Compound, Symmetry, Method, Debye temperature derived from elastic moduli [K]
Ba2Au, P-3m1, PBEsol, 97.27